Calculated properties

A sheet of CrSCl (double layer, interlayer rotation 180°, Cl–Cl eclipsed across the interface) was studied in HSE06, where its net magnetic moment equals 1.00 μB per atom.

Fe4Co2MnNi in Pmmm, orthorhombic (periodic 1/1 multilayer) was studied in WC (remark: doubtful), where its net magnetic moment equals 1.07 μB per atom.

Within PBEsol, MoWIr2Co4 in Cm (2 + 2 superlattice) is found to have a net magnetic moment of 0.18 μB per atom.

ScHfRuCo in P4mm was studied in PBEsol, where its net magnetic moment equals 0.05 μB per atom.

Within PBEsol, MnCuCo4Sn2 in P4/mmm, tetragonal (periodic 1/1 multilayer) is found to have a net magnetic moment of 0.48 μB per atom.

A15 V3Ga was studied in PBEsol, where its net magnetic moment equals 0.16 μB per atom.

Within r2SCAN, PtPdFe3 in I4mm is found to have a net magnetic moment of 1.86 μB per atom.

Within WC, Pu2Ir3Rh3B4 in P6/mmm, hexagonal (periodic 1/1 multilayer) (remark: doubtful: differences from other cells or methods may come from unequal k-meshes, smearings or other settings) is found to have a net magnetic moment of 0.88 μB per atom.